Calculated properties

At the DFT-r2SCAN level, the Ta-Nb-In compound TaNb2In in P2/m (1 + 1 superlattice) shows a volumetric mass density of 10.30 g/cc, a mean NN distance of 2.788 Å, a unit-cell parameter a of 5.608 Å, a lattice parameter b of 5.294 Å, a cell parameter along the c axis of 7.855 Å and a cell angle beta (conventional cell) of 92.91 deg.